Computed values

PW91 predicts that gallium at the silicon position (site 6 of 7) in Ge$_{3}$Si$_{7}$ in Cm (1 in 21) (remark: doubtful: it includes the strain energy of another functional's geometry) has a substitution energy of 0.38 eV. DFT-PBEsol gives tin at the arsenic position in arsenopyrite (FeAsS) (1 in 12) a substitution energy of 1.16 eV.